Calculated properties

| formula | case | method | remark | +1/0 CTL referenced to the VBM of amorphous In2O3 [eV] |
|---|---|---|---|---|
| vacant O site with NH introduced, near the interface of amorphous HfO2 on amorphous In2O3 | 2.4 Å deep in a-In2O3, measured from interface 1 | HISS | one site in one model; a metastable level in HSE06; the glass itself may hold the carrier; the passivant doesn't stay bonded at the defect; the same calculation in HSE06 missed its lab check | 2.31 |